Calculations on a surface Zn atom (bonded to 4 O, and to Cl of the adsorbate; 1.1 Å below the adsorbate-free surface's top heavy atom) beside intact adsorbed HfCl4 on hydroxylated (0001) slab of wurtzite ZnO (bridging OH: 5.6 nm⁻²) (0.92 nm⁻² coverage) with r2SCAN ΔSCF on r2SCAN+rVV10 geometries (remark: its lab check passed, but had no case like this; the slab has an unscreened polarization field; the slab's own field lowers the top's lines by roughly 0.2 eV against the substrate's; a bond of the surface opens) yield a binding energy offset of the zinc 2p3/2 photoemission peak from the substrate's own peak of 0.35 eV and an initial-state contribution to the substrate-referenced zinc 2p3/2 binding-energy shift of 0.12 eV.